Calculated properties

- amorphous SiO2 with 4.1 OH per nm², gain peak (mostly the O-H stretch of weakly hydrogen-bonded OH bonded to Si) in the infrared difference spectrum (after less before, reacting groups only, field normal to the surface, 20 cm-1 line width) of the step O-H* + O-Si(nPr)Cl2* → (O)2Si(nPr)Cl* + HCl (earlier: Si(nPr)Cl3 binds at O-H and loses Cl as HCl), 1.5 nm² cell: r2SCAN+rVV10 (remark: such values missed their lab check in r2SCAN+rVV10; one small patch, and a learned potential made the glass; the product may have lower forms) ν̃_harm 3782 cm^-1
- bare Si(001) slab with the (2×1) reconstruction, band of the scissor of AsH2 bonded to Si (one mode per cell) at the reacting site after the step AsH3(g) → AsH2* + H* (at the two atoms of one dimer (bare Si and bare Sn)), cell area 2.4 nm²: rev-vdW-DF2 (remark: the product may have lower forms) ν̃_harm 936 cm^-1